Calculated properties

Compound & Case & Method & Remark & Result \\
\hline
bare Ir(111) & reaction Ru(EtCp)2 → Ru(EtCp)* + EtCp* (Ru(EtCp)2 = bis(ethylcyclopentadienyl)ruthenium), 1.02 nm² cell & RPBE//r2SCAN+rVV10 & r2SCAN+rVV10 missed its lab check on barriers; a higher saddle may lie on the way; crowded by its periodic images; the adsorbed molecule has a nearly broken bond & activation barrier (from the adsorbed state) 0.57 eV \\
amorphous MoO3, OH coverage 4.1 nm⁻² (native MoOx model) & reaction Ru(PhEt)(Et-chd) → C16H21Ru* + H* (by C-H scission; Ru(PhEt)(Et-chd) = (1-ethyl-1,4-cyclohexadiene)(ethylbenzene)ruthenium), surface cell area 1.46 nm² & rev-vdW-DF2//r2SCAN+rVV10 & r2SCAN+rVV10 missed its lab check on barriers; a lower path may exist; from a constrained structure, not a true saddle; its electronic state is in doubt; one patch of a glass that a learned potential made & activation barrier (from the adsorbed state) 1.49 eV; transition-state energy (relative to the separated reactants) -0.36 eV \\
non-crystalline Al2O3 with 7.2 surface OH groups per square nanometer & reaction C8H11O2Si* + H* → C6H6 + C2H6O2Si* at a full inhibitor layer of trimethoxy(phenyl)silane (bound by SiPh(OMe)3 + H* → SiC8H11O2* + CH4O; 1.8 per nm²), surface cell area 1.11 nm² & HSE06-D3(BJ)//r2SCAN+rVV10 & r2SCAN+rVV10 missed its lab check on layers' densities and losses; one patch of a glass that a learned potential made; the slab has a lower form & activation barrier 1.64 eV; reaction energy (to the separated products) 1.46 eV \\
non-crystalline TiO2 with 4.1 surface OH groups per square nanometer & reaction Ru(acac)2(CO)2 → RuC12H14O6* (in which its C bonds to the surface's O; Ru(acac)2(CO)2 = bis(acetylacetonato)dicarbonylruthenium), surface cell area 1.46 nm² & ωB97M-V//r2SCAN+rVV10 & r2SCAN+rVV10 missed its lab check on barriers; a lower, reacted state exists; one patch of a glass that a learned potential made & activation barrier (from the adsorbed state) 1.40 eV \\